First-principles data

wurtzite aluminum nitride, H_i-Ga_Al complex, charge 0, spin 1/2, about Cs symmetry, nucleus: N with 4 Al at 1.88 to 1.93 Å and 1 H at 2.11 Å, 2.11 Å from the atom with the most spin by PBEsol on HSE06 geometries (remark: this charge is never the stable one) -> isotropic hyperfine parameter A_iso of ¹⁴N 11.1 MHz, dipolar hyperfine coupling T of ¹⁴N (A∥ = A_iso + 2T) 3.45 MHz, ¹⁴N quadrupole coupling constant e²qQ/h 0.20 MHz, Voronoi atomic spin population ρ 0.065 electrons
wurtzite GaN (P63mc), Mn on Ga's site next to Zn on Ga's site, charge +1, spin 1, about Cs symmetry, nucleus: N with 1 Mn at 1.75 Å, 2 Ga at 2.02 Å and 1 Zn at 2.18 Å, 1.75 Å from the atom with the most spin by PBEsol on HSE06 geometries -> isotropic hyperfine parameter A_iso of ¹⁴N -1.02 MHz, dipolar hyperfine coupling T of ¹⁴N (A∥ = A_iso + 2T) -1.53 MHz, ¹⁴N quadrupole coupling constant e²qQ/h 0.58 MHz, Voronoi atomic spin population ρ 0.038 electrons